Simulation summary

Compound  Symmetry  Functional  Bulk modulus B0 [GPa]
Ac8Y7TmO24  P-1, No. 2  DFT (r2SCAN)  141
Na3AuB3H3  Im-3  DFT (r2SCAN)  10
MgFeF4  Cmmm  r2SCAN+U  109
Al5Cd3Ac2  P-4m2, No. 115  DFT (r2SCAN)  65
CsSbTeO6  Imma  DFT (r2SCAN)  131
SnIn3ZnP5  C222, No. 21  DFT (r2SCAN)  70
BaCu2SnTe4  P3121  r2SCAN+rVV10  36
IrScTe  Pnma, No. 62  r2SCAN+rVV10  124
Pb3O4  Pbam, No. 55  DFT (r2SCAN)  43
W7O26P2  P321, No. 150  r2SCAN+U  43
MnCN2  R-3m, No. 166  DFT (r2SCAN)  103
ScAsS  P3m1, No. 156  DFT (r2SCAN)  38
Al2Cd2RbCsTe6  C2/c, No. 15  DFT (r2SCAN)  22
Y2CF2  P-3m1, No. 164  DFT (r2SCAN)  124
NbBaO3  P63/mmc, No. 194  DFT (r2SCAN)  156
UWO6  P1  r2SCAN+U  30